InGaO$_3$ (R3c), +4.5% strain along the [0001] axis, no transverse cell relaxation | PBE+D3 (remark: doubtful) | hole effective mass m$_h$* harmonically averaged over directions: 1.466 m_0
SnO2 (P6222) | GGA-PBE (remark: doubtful) | hole effective mass m$_h$* harmonically averaged over directions: 4.118 m_0
MoSSe (P3m1), +1.5% biaxial strain in the (0001) plane | DFT-LDA | hole effective mass m$_h$* harmonically averaged over directions: 0.717 m_0
La$_5$LuO$_9$ (P3m1) | GGA-PBEsol (remark: doubtful) | hole effective mass m$_h$* harmonically averaged over directions: 4.615 m_0
WPbO$_4$ (Pnna) | GGA-PBEsol (remark: doubtful) | hole effective mass m$_h$* harmonically averaged over directions: 2.911 m_0
HgTiO$_2$Cl$_2$ (Pmm2) | vdW-DF-cx (remark: doubtful) | hole effective mass m$_h$* harmonically averaged over directions: 1.404 m_0
ordered Ge$_{0.625}$Si$_{0.375}$ (P3m1), (0001) plane strained biaxially by +1% | GGA-PBE (remark: doubtful: the gap is so narrow that the bands may be inverted) | hole effective mass m$_h$* harmonically averaged over directions: 0.087 m_0
Janus SnSSe (P3m1), (0001) plane strained biaxially by +1% | PBEsol+D3(BJ) | hole effective mass m$_h$* harmonically averaged over directions: 0.511 m_0 | energy relative to the unstrained structure: 1.712 meV atom⁻¹ | average in-plane stress (σ$_{xx}$ + σ$_{yy}$)/2 (tensile > 0): 1.281 GPa
κ-aluminium oxide, (001) plane strained biaxially by -1% | r2SCAN meta-GGA | hole effective mass m$_h$* harmonically averaged over directions: 3.086 m_0 | energy relative to the unstrained structure: 2.664 meV atom⁻¹ | average in-plane stress (σ$_{xx}$ + σ$_{yy}$)/2 (tensile > 0): -4.804 GPa
NbVMoO$_8$ (Cm), -1% [001] uniaxial strain | GGA-PBEsol | hole effective mass m$_h$* harmonically averaged over directions: 2.126 m_0 | energy relative to the unstrained structure: 0.596 meV atom⁻¹ | σ (uniaxial, tension positive): -1.064 GPa
Cd$_7$S$_3$Se$_2$Te$_2$ (Imm2), (010) plane strained biaxially by +0.5% | GGA-PBE | hole effective mass m$_h$* harmonically averaged over directions: 0.155 m_0 | energy relative to the unstrained structure: 0.204 meV atom⁻¹ | average in-plane stress (σ$_{xx}$ + σ$_{yy}$)/2 (tensile > 0): 0.357 GPa
tausonite (strontium titanium oxide), -2.4% [110] uniaxial strain | r2SCAN meta-GGA (remark: doubtful) | hole effective mass m$_h$* harmonically averaged over directions: 1.154 m_0
Ba$_2$TiSnO$_6$ (P4/mmm), +2.4% strain along the [001] axis, no transverse cell relaxation | LDA+U (remark: doubtful) | hole effective mass m$_h$* harmonically averaged over directions: 1.369 m_0
In$_2$ScAlN$_4$ (Cm) | GGA-PBE (remark: doubtful) | hole effective mass m$_h$* harmonically averaged over directions: 0.487 m_0
gallium orthoniobate (GaNbO$_4$) (Pmc2$_1$), +0.75% [100]/[010] shear strain | GGA-PBE | hole effective mass m$_h$* harmonically averaged over directions: 3.751 m_0
ordered Sn$_{0.2}$Si$_{0.8}$C (I$\bar{4}$) | GLLB-SC | hole effective mass m$_h$* harmonically averaged over directions: 0.496 m_0
Y$_4$InN$_5$ (R$\bar{3}$m) | GGA-PBE | hole effective mass m$_h$* harmonically averaged over directions: 0.459 m_0
calomel (dimercury dichloride), (100) plane strained biaxially by +2% | LDA (VWN) (remark: doubtful) | hole effective mass m$_h$* harmonically averaged over directions: 0.873 m_0
GaAl$_2$P$_3$ (C222), (010) plane strained biaxially by -3% | GGA-PBEsol | hole effective mass m$_h$* harmonically averaged over directions: 0.295 m_0 | energy relative to the unstrained structure: 16.11 meV atom⁻¹ | average in-plane stress (σ$_{xx}$ + σ$_{yy}$)/2 (tensile > 0): -4.306 GPa
ordered Hg$_{0.5}$Zn$_{0.5}$S (P3m1) | GGA-PBEsol (remark: doubtful: the gap is so narrow that the bands may be inverted) | hole effective mass m$_h$* harmonically averaged over directions: 0.147 m_0
HfZrSi2O8 (I-4m2), -4.5% biaxial strain in the (110) plane | GGA-PBE | hole effective mass m$_h$* harmonically averaged over directions: 2.568 m_0
CuC$_5$N$_3$H$_4$S (P2$_1$), (001) plane strained biaxially by -1% | r²SCAN+D3(BJ) (remark: doubtful) | hole effective mass m$_h$* harmonically averaged over directions: 1.471 m_0
ZrTiO4 (I41/a) | DFT-LDA (remark: doubtful) | hole effective mass m$_h$* harmonically averaged over directions: 1.610 m_0
SnSi$_2$O$_6$ (C222), (100) plane strained biaxially by +3% | PW91 (remark: doubtful) | hole effective mass m$_h$* harmonically averaged over directions: 2.189 m_0